| compound | system | method | remark | Ga 2p3/2 binding energy (referenced to the vacuum level of the adsorbate-free surface, calibrated to one measured line) [eV] |
|---|---|---|---|---|
| bare amorphous InGaZnO₄ substrate | surface Ga atom (bonded to 3 O, and to O of the adsorbate; 2.0 Å below the adsorbate-free surface's top heavy atom) beside reacted MoO2Cl2 (split into ClMoO2 (on Ga and O) and Cl (on Zn)), coverage 0.86 per nm² | PBEsol ΔSCF on r²SCAN+rVV10 geometries | its lab check passed, but had no case like this; one small patch, and a learned potential made the glass; its calibration, in a metal, may not carry over; other products may be lower | 1123.38 |